Calculated properties

HSE12s run on RuRhAu2 (I-4m2, no. 119) finished: calculated VBM–CBM gap = 0.00 eV
hybrid DFT (HSE06) run on MoWIrCu (F222, no. 22) finished: cell volume per atom = 14.2 A^3/atom
DFT (LDA) run on Hg3BiClI2 (Pm, no. 6) finished: ΔE_f = -0.44 eV/atom
DFT (r2SCAN) run on ordered MnAlSi0.75Ge0.25 (I4mm, no. 107) finished: volumetric mass density = 4.736 g/cm³, average nearest-neighbor distance = 2.467 Å, lattice constant a = 5.373 Å, c-axis length = 11.77 Å, average distance from Ge to its 9 nearest neighbors = 2.593 Å, average distance from Si to its 9 nearest neighbors = 2.569 Å
DFT (r2SCAN) run on ordered ScZr0.25Ti0.75In (C2/m, no. 12) finished: volumetric mass density = 5.638 g/cm³, average nearest-neighbor distance = 2.909 Å, lattice constant a = 14.84 Å, lattice parameter b = 4.953 Å, c-axis length = 8.594 Å, conventional-cell β = 125.4 °
B3LYP run on Sc3AlN4 (Pm-3m) finished: calculated VBM–CBM gap = 1.91 eV
hybrid DFT (HSE06) run on TiRu7 (Fmm2, no. 42) (remark: doubtful: it includes the strain energy of another functional's geometry) finished: ΔE_f = -0.18 eV/atom
PET-OMat-S (machine-learned potential) run on LaMn2Ge2N (Cmmm), +1% biaxial strain in the (001) plane finished: cell volume per atom = 16.0 A^3/atom